Computed values

HfTiGeSi3 (C2), (100)-oriented surface, 4.3 Å film by r²SCAN -> electron work function 4.25 eV
CoPtSi2 (Pmc2_1), (010)-oriented surface, 5.9 Å film by PET-OMat-S (machine-learned potential) -> surface energy per unit area 1.95 J m⁻²
NiAs-type nickel bismuthide, As at the Bi position, 1 in 16 by PBEsol -> cell parameter a 4.065 Å, cell parameter along the c axis 5.184 Å, mean dopant–neighbour distance over the 6 closest atoms 2.492 Å, ΔV/V (per-atom volumes) -1.573 %
alpha-Sr2VO4 (I4/mmm), (001) surface, 19.1 Å film by PBEsol (remark: doubtful: it includes the strain energy of another functional's geometry) -> surface energy per unit area 0.69 J m⁻²